Calculated properties

ruthenium monoaluminide (RuAl) (Pm-3m), Ru-site Ti | DFT-r2SCAN (remark: not checked against measurements) | solution energy of Ti relative to bulk Ti and bulk Ru: -0.04 eV
PtAl2 (Fm-3m), interstitial O, most stable site, O next to 2 Al and 1 Pt, O taken from O2 gas | PBEsol on rescaled r2SCAN geometries (remark: not checked against measurements; a lower, broken-up form of the interstitial isn't counted) | solution energy without ZPE correction: -1.54 eV | solution energy with zero-point vibrational energy (ZPVE) evaluated at the r2SCAN level: -1.52 eV
Si27C18O45H54 supercell representing low-k OSG (SiCOH) with 2 terminal methyls per 3 Si, one NO molecule, site of lowest insertion energy in one supercell, nearest atom of the unperturbed glass 2.71 Å from its center, tightest contact O–H 2.61 Å | r2SCAN+rVV10 (remark: not checked against measurements; the glass is a bond-switching model; the search can miss sites where the gas takes an electron or reacts) | gas insertion energy E_ins (w.r.t. the free gas, negative for binding): -0.31 eV | change in zero-point energy on dissolution: 0.03 eV
hafnium metal (Hf) (P63/mmc), interstitial Ru atom | optB86b-vdW on r2SCAN geometries (remark: not checked against measurements) | solution energy of Ru relative to bulk Ru: 1.61 eV
single Cu impurity in hydrogenated a-SiC with 42% H, in charge state +1, E_F = (E_VBM + E_CBM)/2, averaged over the most favourable site per cell | DFT-r2SCAN (remark: not checked against measurements; the glass is a bond-switching model) | solution energy relative to bulk Cu: 2.35 eV | incorporation energy relative to an isolated Cu atom: -1.54 eV
P-doped silica glass (PSG, atomic P/Si = 1/8, Si32P4O74 supercell), one NO molecule, lowest-energy solute site in one amorphous cell, centred 3.12 Å from the nearest atom of the solute-free host, minimum solute–host separation r(O–O) = 3.08 Å | rev-vdW-DF2 on r2SCAN+rVV10 geometries (remark: not checked against measurements; the glass is a bond-switching model; the search can miss sites where the gas takes an electron or reacts) | gas insertion energy E_ins (w.r.t. the free gas, negative for binding): -0.37 eV
Al3O3N in the amorphous state, one He atom, site of lowest insertion energy in one supercell, nearest atom of the unperturbed glass 2.24 Å from its center, tightest contact He–O 2.32 Å | r2SCAN+rVV10 (remark: not checked against measurements; a learned potential made the glass) | gas insertion energy E_ins (w.r.t. the free gas, negative for binding): 0.34 eV | change in zero-point energy on dissolution: 0.06 eV
TaC (Fm-3m), interstitial Al | DFT-r2SCAN (remark: not checked against measurements) | solution energy of Al relative to bulk Al: 8.10 eV